Compound & Functional & Remark & Adatom adsorption energy E_ads (gas-phase atom as zero, negative if bound) [eV] \\
\hline
single Al adatom on bare rutile TiO2(110) & HSE06+D3(BJ)//r²SCAN+rVV10 & the same calculation in r2SCAN+rVV10 missed its lab check on metal adatoms; the adatom is metastable, as it's lower once it enters or rearranges the surface; the program warned about an electronic state; may depend on the cell and k-mesh; depends on the slab's thickness & -3.383 \\